Computed values

a 5-atom W cluster on α-cristobalite SiO2(101) with 4.9 Si-H per nm², lowest heaped or upright form; r2SCAN+rVV10; shortest W-W distance in the cluster: 2.31 Å; shortest adsorbate–O(surface) distance: 2.30 Å; Σq_Bader over the cluster atoms: 0.20 e; total Hirshfeld spin moment of the cluster: 1.9 μB; E_adh, frozen free-cluster reference (positive = bound): 1.70 eV